DFT results

- Ti-site-substituted SrTiO3 in the perovskite structure (1 Zr per 4 f.u.), (001) layer biaxially strained by -1%, P1 space group, pseudocubic a axis no longer than b: LDA (remark: not checked against measurements; for one orientation of the dopants; omits the quantum motion that keeps real SrTiO3 non-polar; includes local shifts around the defects) mean polar displacement of Ti along a 0.002 Å, mean polar displacement of Ti along b 0.002 Å, mean polar displacement of Ti along c 0.080 Å
- reaction Al(N(CH3)2)F2* → AlF2* + N(CH3)2* on NiAl(110): non-spin-polarized r2SCAN+rVV10//rev-vdW-DF2 in VASP (remark: the same calculation in rev-vdW-DF2 missed its lab check; these minima needn't be the lowest) forward barrier from the local minimum just before the transition state 0.433 eV, reverse barrier from the local minimum just after the transition state 0.027 eV
- isolated system of one neutral boron atom and one neutral bromine atom, lowest state identified, atoms colliding head-on, vs. initial relative kinetic energy: scalar-relativistic LDA (remark: not checked against measurements) distance of closest approach (at 1 eV) 1.344 Å, distance of closest approach (at 3 eV) 1.297 Å, distance of closest approach (at 10 eV) 1.186 Å, distance of closest approach (at 30 eV) 1.019 Å, distance of closest approach (at 100 eV) 0.775 Å, distance of closest approach (at 300 eV) 0.549 Å
- gas-phase reaction Al(CH3CH(CH2)CH3)2(EtCp) → Al(CH3CH(CH2)CH3)(EtCp)(CH3) + CH3CHCH2: ωB97M-V//PBE0-D3(BJ) (remark: this method missed its lab check on main-group barriers; a bond opens before this saddle, over an unknown barrier) activation enthalpy at 298 K (one step) 184.9 kJ/mol